Compound, Symmetry, System, Functional, Seebeck coefficient at 600 K (doping 1e+18 per cm³) [μV/K], Seebeck coefficient at 600 K (doping 1e+19 per cm³) [μV/K], Seebeck coefficient at 600 K (doping 1e+20 per cm³) [μV/K], Seebeck coefficient at 600 K (doping 1e+21 per cm³) [μV/K]
Ca2MgAsP, No. 36, holes, HSE06 with spin–orbit coupling, 638, 441, 252, 109